Simulation summary

HfO2 [Pca21], C on O's site, charge +1, spin 1/2, on the O site with 4 Hf at a mean 2.18 Å, about C1 symmetry, nucleus: Hf with 6 O at 2.05 to 2.25 Å and 1 C at 2.36 Å, 2.36 Å from the atom with the most spin
functional: hybrid DFT (HSE06)
remark: the electron may be partly the host's own; the isotropic part lacks core polarization
principal ¹⁷⁷Hf hyperfine value (smallest in size): 69.5 MHz
principal ¹⁷⁷Hf hyperfine value (middle in size): 70.8 MHz
principal ¹⁷⁷Hf hyperfine value (largest in size): 94.4 MHz